DFT results

When a (11-20)-oriented MAX-phase Ti$_{2}$GaC surface (4.6 Å film) is calculated with r²SCAN, the average nearest-neighbor distance is 2.202 Å, the slab thickness between the outermost nuclei is 2.908 Å and the minimum atomic pair distance r$_{min}$ is 2.009 Å.

When neutral oxygen at an interstitial site (O$_\text{i}$) in tetragonal Ca$_{2}$Au$_{4}$AgAl$_{3}$ (No. 115) (30-atom cell) is calculated with r²SCAN, the maximum host-atom displacement is 0.623 Å.

When a neutral gallium-on-aluminum antisite defect (GaAl) in tetragonal ordered ScRu$_{2}$Ga$_{0.5}$Al$_{0.5}$ (No. 123) (32-atom cell) is calculated with r²SCAN, the density of electronic states g(E) within roughly 0.4 eV on either side of the Fermi level is 0.961 states/eV per atom.

When LuHOSe (P21/m) is calculated with GGA-PBEsol, the E$_{f}$ is -1.96 eV/atom.